Calculated properties

- rutile-type chromium dioxide, Fe_Cr defect, 25% Fe: RPBE density of states N(E) averaged over approximately EF ± 0.4 eV 0.527 states/eV per atom, spin polarization near the Fermi level 7.29 %, total spin magnetic moment of the cell 7.864 Bohr magnetons, maximum local spin moment 2.037 Bohr magnetons
- Ti2HfCN2 (#44), Ti_Hf^0 defect, 30-atom cell: DFT-r2SCAN density of states N(E) averaged over approximately EF ± 0.4 eV 0.345 states/eV per atom
- ruthenium dioxide (#136), C_i^0 defect, 24-atom cell: DFT (LDA) density of states N(E) averaged over approximately EF ± 0.4 eV 0.539 states/eV per atom
- SnGeSi (#156): DFT-PBEsol density of states N(E) averaged over approximately EF ± 0.4 eV 0.110 states/eV per atom